Simulation summary

When tetragonal ZrO2 (P42/nmc) whose cation sites are 3.12% Gd and 3.12% Ga and whose O sites are 1.56% vacant for charge compensation (stress-free, one quasi-random Zr30GdGaO63 cell) is calculated with HSE06 on r²SCAN+rVV10 geometries (remark: not checked against measurements; 4f levels left out), the highest occupied level relative to that of the polar Pca2_1 phase, aligned at the anions is -0.17 eV and the CBM relative to the polar Pca21 phase's CBM, anion-aligned is 0.37 eV.

We ran HSE06 on r²SCAN+rVV10 geometries on the tetragonal polymorph of Hf0.5Zr0.5O2 (P42/nmc) with 12.5% of its cation sites taken by Sc and 12.5% by Nb (stress-free, one quasi-random Hf12Zr12Sc4Nb4O64 cell) (remark: not checked against measurements) and found that its highest occupied level relative to that of the polar Pca2_1 phase, aligned at the anions is -0.19 eV and its CBM relative to the polar Pca21 phase's CBM, anion-aligned is 0.15 eV.

When ZrO2 in the tetragonal P42/nmc structure with Nd replacing 12.5% of the cations, charge-balanced by vacancies on 3.12% of the O sites (stress-free, one quasi-random Zr28Nd4O62 cell) is calculated with HSE06 on r²SCAN+rVV10 geometries (remark: not checked against measurements; the polar phase is strongly distorted; 4f levels left out), the highest occupied level relative to that of the polar Pca2_1 phase, aligned at the anions is -0.10 eV and the CBM relative to the polar Pca21 phase's CBM, anion-aligned is 0.18 eV.

We ran HSE06 on r²SCAN+rVV10 geometries on antipolar orthorhombic HfO2 (Pbca) with 6.25 cat.% Al, 6.25 cat.% Sc and charge-compensating oxygen vacancies (3.12% of O sites) (stress-free, one quasi-random Hf28Al2Sc2O62 cell) (remark: not checked against measurements) and found that its highest occupied level relative to that of the polar Pca2_1 phase, aligned at the anions is -0.14 eV and its CBM relative to the polar Pca21 phase's CBM, anion-aligned is -0.39 eV.

When La-Mo co-doped m-HfO2 (P21/c), 12.5 cat% La and 6.25 cat% Mo (stress-free, one quasi-random Hf26La4Mo2O64 cell) is calculated with HSE06 on r²SCAN+rVV10 geometries (remark: not checked against measurements; the monoclinic phase is strongly distorted), the highest occupied level relative to that of the polar Pca2_1 phase, aligned at the anions is -0.07 eV and the CBM relative to the polar Pca21 phase's CBM, anion-aligned is 0.12 eV.

We ran HSE06 on r²SCAN+rVV10 geometries on antipolar orthorhombic (Pbca) ZrO2 doped with 6.25 cat.% Pb, charge-compensated by oxygen vacancies on 3.12% of the O sites (stress-free, one quasi-random Zr30Pb2O62 cell) (remark: not checked against measurements) and found that its highest occupied level relative to that of the polar Pca2_1 phase, aligned at the anions is -0.03 eV and its CBM relative to the polar Pca21 phase's CBM, anion-aligned is 0.06 eV.

When orthorhombic Pbca (antipolar) Hf0.5Zr0.5O2 doped with Sc at a 6.25% cation-site fraction and O-deficient through 1.56% compensating and 1.56% uncompensated O-site vacancies (stress-free, one quasi-random Hf15Zr15Sc2O62 cell) is calculated with HSE06 on r²SCAN+rVV10 geometries (remark: not checked against measurements), the highest occupied level relative to that of the polar Pca2_1 phase, aligned at the anions is 0.02 eV and the CBM relative to the polar Pca21 phase's CBM, anion-aligned is -0.03 eV.

We ran HSE06 on r²SCAN+rVV10 geometries on In/Nb co-doped orthorhombic Pbcn HfO2 with 3.12% In and 3.12% Nb on the cation sites (stress-free, one quasi-random Hf30InNbO64 cell) (remark: not checked against measurements) and found that its highest occupied level relative to that of the polar Pca2_1 phase, aligned at the anions is -0.35 eV and its CBM relative to the polar Pca21 phase's CBM, anion-aligned is 0.21 eV.

We ran HSE06 on r²SCAN+rVV10 geometries on the tetragonal polymorph of ZrO2 (P42/nmc) with 3.12% of its cation sites taken by La and 3.12% by Nb (stress-free, one quasi-random Zr30LaNbO64 cell) (remark: not checked against measurements) and found that its highest occupied level relative to that of the polar Pca2_1 phase, aligned at the anions is -0.15 eV and its CBM relative to the polar Pca21 phase's CBM, anion-aligned is 0.15 eV.

When vacancy-compensated Sc-doped ZrO2 (monoclinic, P21/c) with 12.5% Sc on cation sites and 3.12% vacancies on O sites (stress-free, one quasi-random Zr28Sc4O62 cell) is calculated with HSE06 on r²SCAN+rVV10 geometries (remark: not checked against measurements; the polar phase is strongly distorted), the highest occupied level relative to that of the polar Pca2_1 phase, aligned at the anions is 0.03 eV and the CBM relative to the polar Pca21 phase's CBM, anion-aligned is -0.23 eV.

We ran HSE06 on r²SCAN+rVV10 geometries on tetragonal HfO2 (P42/nmc) whose cation sites are 6.25% Y and 3.12% Ti and whose O sites are 1.56% vacant for charge compensation (stress-free, one quasi-random Hf29Y2TiO63 cell) (remark: not checked against measurements) and found that its highest occupied level relative to that of the polar Pca2_1 phase, aligned at the anions is -0.12 eV and its CBM relative to the polar Pca21 phase's CBM, anion-aligned is 0.93 eV.

We ran HSE06 on r²SCAN+rVV10 geometries on the P21/c polymorph of HfO2 with an overall cation-site Al occupancy of 12.5%, a compensating O-site vacancy fraction of 3.12% and the dopants ordered to fill contiguous cation planes one at a time, perpendicular to the polar polymorph's c axis (stress-free, Hf28Al4O62 cell) (remark: not checked against measurements) and found that its highest occupied level relative to that of the polar Pca2_1 phase, aligned at the anions is -0.08 eV and its CBM relative to the polar Pca21 phase's CBM, anion-aligned is 0.22 eV.

We ran HSE06 on r²SCAN+rVV10 geometries on the tetragonal P42/nmc phase of ZrO2 with Ta substituting on 12.5% of the cation sublattice, charge-balanced by vacancies on 3.12% of the cation sites (stress-free, one quasi-random Zr27Ta4O64 cell) (remark: not checked against measurements) and found that its highest occupied level relative to that of the polar Pca2_1 phase, aligned at the anions is -0.05 eV and its CBM relative to the polar Pca21 phase's CBM, anion-aligned is 0.16 eV.

When antipolar orthorhombic (Pbca) Hf0.5Zr0.5O2 with Ga on 3.12% of the cation sites, Sc on 3.12% of the cation sites and compensating vacancies on 1.56% of the O sites (stress-free, one quasi-random Hf15Zr15GaScO63 cell) is calculated with HSE06 on r²SCAN+rVV10 geometries (remark: not checked against measurements), the highest occupied level relative to that of the polar Pca2_1 phase, aligned at the anions is -0.12 eV and the CBM relative to the polar Pca21 phase's CBM, anion-aligned is 0.10 eV.

We ran HSE06 on r²SCAN+rVV10 geometries on tetragonal (P42/nmc) HfO2 with Gd on 12.5% of the cation sites, Ce on 6.25% of the cation sites and compensating vacancies on 3.12% of the O sites (stress-free, one quasi-random Hf26Gd4Ce2O62 cell) (remark: not checked against measurements; the polar phase is strongly distorted; the tetragonal cell is distorted, and is tetragonal only on average; 4f levels left out) and found that its highest occupied level relative to that of the polar Pca2_1 phase, aligned at the anions is -0.05 eV and its CBM relative to the polar Pca21 phase's CBM, anion-aligned is -0.05 eV.

We ran HSE06 on r²SCAN+rVV10 geometries on t-phase ZrO2 (P42/nmc) doped with 12.5% Al (cation-site basis) and 6.25% F (anion-site basis) (stress-free, one quasi-random Zr28Al4O60F4 cell) (remark: not checked against measurements; the polar phase is strongly distorted; a more distorted form of the stress-free polar phase is lower) and found that its highest occupied level relative to that of the polar Pca2_1 phase, aligned at the anions is 0.00 eV and its CBM relative to the polar Pca21 phase's CBM, anion-aligned is -0.01 eV.

We ran HSE06 on r²SCAN+rVV10 geometries on Gd-Ta co-doped m-HfO2 (P21/c), 3.12 cat% Gd and 3.12 cat% Ta (stress-free, one quasi-random Hf30GdTaO64 cell) (remark: not checked against measurements; 4f levels left out) and found that its highest occupied level relative to that of the polar Pca2_1 phase, aligned at the anions is 0.02 eV and its CBM relative to the polar Pca21 phase's CBM, anion-aligned is -0.07 eV.

When vacancy-compensated Sr-doped HfO2 (monoclinic, P21/c) with 3.12% Sr on cation sites and 1.56% vacancies on O sites (stress-free, one quasi-random Hf31SrO63 cell) is calculated with HSE06 on r²SCAN+rVV10 geometries (remark: not checked against measurements), the highest occupied level relative to that of the polar Pca2_1 phase, aligned at the anions is 0.05 eV and the CBM relative to the polar Pca21 phase's CBM, anion-aligned is 0.16 eV.

When P42/nmc HfO2 containing 3.12 cation% Si and non-compensating O vacancies on 1.56% of the O sublattice (stress-free, one quasi-random Hf31SiO63 cell) is calculated with HSE06 on r²SCAN+rVV10 geometries (remark: not checked against measurements), the highest occupied level relative to that of the polar Pca2_1 phase, aligned at the anions is -0.33 eV and the CBM relative to the polar Pca21 phase's CBM, anion-aligned is -0.24 eV.

We ran HSE06 on r²SCAN+rVV10 geometries on antipolar orthorhombic Pbca Hf0.5Zr0.5O2 with a cerium cation fraction of 25% (stress-free, one quasi-random Hf12Zr12Ce8O64 cell) (remark: not checked against measurements) and found that its highest occupied level relative to that of the polar Pca2_1 phase, aligned at the anions is -0.10 eV and its CBM relative to the polar Pca21 phase's CBM, anion-aligned is 0.00 eV.

When antipolar orthorhombic (Pbca) ZrO2 with Ca on 3.12% of the cation sites and Mo on 3.12% of the cation sites (stress-free, one quasi-random Zr30CaMoO64 cell) is calculated with HSE06 on r²SCAN+rVV10 geometries (remark: not checked against measurements), the highest occupied level relative to that of the polar Pca2_1 phase, aligned at the anions is -0.13 eV and the CBM relative to the polar Pca21 phase's CBM, anion-aligned is -0.05 eV.

We ran HSE06 on r²SCAN+rVV10 geometries on monoclinic (P21/c) ZrO2 with In on 12.5% of the cation sites and Nb on 12.5% of the cation sites (stress-free, one quasi-random Zr24In4Nb4O64 cell) (remark: not checked against measurements) and found that its highest occupied level relative to that of the polar Pca2_1 phase, aligned at the anions is -0.01 eV and its CBM relative to the polar Pca21 phase's CBM, anion-aligned is -0.22 eV.

We ran HSE06 on r²SCAN+rVV10 geometries on La/Sc co-doped o-HfO2 (nonpolar Pbcn, 6.25 cation% La, 6.25 cation% Sc, 3.12% of O sites vacant for charge compensation) (stress-free, one quasi-random Hf28La2Sc2O62 cell) (remark: not checked against measurements) and found that its highest occupied level relative to that of the polar Pca2_1 phase, aligned at the anions is -0.38 eV and its CBM relative to the polar Pca21 phase's CBM, anion-aligned is -0.39 eV.

When antipolar orthorhombic (Pbca) ZrO2 with Sr on 6.25% of the cation sites and compensating vacancies on 3.12% of the O sites, with the dopants filling adjacent cation planes in turn, normal to the polar phase's c axis (stress-free, Zr30Sr2O62 cell) is calculated with HSE06 on r²SCAN+rVV10 geometries (remark: not checked against measurements), the highest occupied level relative to that of the polar Pca2_1 phase, aligned at the anions is -0.07 eV and the CBM relative to the polar Pca21 phase's CBM, anion-aligned is 0.02 eV.

We ran HSE06 on r²SCAN+rVV10 geometries on tetragonal HfO2 (P42/nmc) whose cation sites are 12.5% Y and 6.25% Ce and whose O sites are 3.12% vacant for charge compensation (stress-free, one quasi-random Hf26Y4Ce2O62 cell) (remark: not checked against measurements; the polar phase is strongly distorted; the tetragonal cell is distorted, and is tetragonal only on average) and found that its highest occupied level relative to that of the polar Pca2_1 phase, aligned at the anions is -0.03 eV and its CBM relative to the polar Pca21 phase's CBM, anion-aligned is 0.07 eV.

We ran HSE06 on r²SCAN+rVV10 geometries on ZrO2 in the tetragonal P42/nmc structure with Mg replacing 3.12% of the cations, charge-balanced by vacancies on 1.56% of the O sites (stress-free, one quasi-random Zr31MgO63 cell) (remark: not checked against measurements) and found that its highest occupied level relative to that of the polar Pca2_1 phase, aligned at the anions is -0.12 eV and its CBM relative to the polar Pca21 phase's CBM, anion-aligned is 0.36 eV.

When ZrO2, tetragonal, S.G. P42/nmc, 6.25% of cation sites occupied by C (stress-free, one quasi-random Zr30C2O64 cell) is calculated with HSE06 on r²SCAN+rVV10 geometries (remark: not checked against measurements; the tetragonal cell is distorted, and is tetragonal only on average), the highest occupied level relative to that of the polar Pca2_1 phase, aligned at the anions is -0.14 eV and the CBM relative to the polar Pca21 phase's CBM, anion-aligned is 0.17 eV.

When monoclinic (P21/c) ZrO2 with Si on 6.25% of the cation sites, with the dopants filling adjacent cation planes in turn, normal to the polar phase's c axis (stress-free, Zr30Si2O64 cell) is calculated with HSE06 on r²SCAN+rVV10 geometries (remark: not checked against measurements; the monoclinic phase is strongly distorted), the highest occupied level relative to that of the polar Pca2_1 phase, aligned at the anions is -0.26 eV and the CBM relative to the polar Pca21 phase's CBM, anion-aligned is -0.08 eV.

We ran HSE06 on r²SCAN+rVV10 geometries on ZrO2, antipolar o-phase (Pbca), Mo on 12.5% and compensating vacancies on 6.25% of cation sites (stress-free, one quasi-random Zr26Mo4O64 cell) (remark: not checked against measurements) and found that its highest occupied level relative to that of the polar Pca2_1 phase, aligned at the anions is -0.01 eV and its CBM relative to the polar Pca21 phase's CBM, anion-aligned is -0.61 eV.

We ran HSE06 on r²SCAN+rVV10 geometries on antipolar orthorhombic (Pbca) HfO2 with Al on 6.25% of the cation sites, compensating vacancies on 1.56% of the O sites and uncompensated vacancies on 1.56% of the O sites (stress-free, one quasi-random Hf30Al2O62 cell) (remark: not checked against measurements) and found that its highest occupied level relative to that of the polar Pca2_1 phase, aligned at the anions is 0.17 eV and its CBM relative to the polar Pca21 phase's CBM, anion-aligned is 0.14 eV.

We ran HSE06 on r²SCAN+rVV10 geometries on monoclinic (P21/c) ZrO2 with Y on 6.25% of the cation sites and compensating vacancies on 1.56% of the O sites, with the dopants filling adjacent cation planes in turn, normal to the polar phase's b axis (stress-free, Zr30Y2O63 cell) (remark: not checked against measurements) and found that its highest occupied level relative to that of the polar Pca2_1 phase, aligned at the anions is -0.02 eV and its CBM relative to the polar Pca21 phase's CBM, anion-aligned is 0.13 eV.

When monoclinic (P21/c) Hf0.5Zr0.5O2 with Y on 6.25% of the cation sites, Gd on 6.25% of the cation sites and compensating vacancies on 3.12% of the O sites (stress-free, one quasi-random Hf14Zr14Y2Gd2O62 cell) is calculated with HSE06 on r²SCAN+rVV10 geometries (remark: not checked against measurements; 4f levels left out), the highest occupied level relative to that of the polar Pca2_1 phase, aligned at the anions is -0.02 eV and the CBM relative to the polar Pca21 phase's CBM, anion-aligned is -0.09 eV.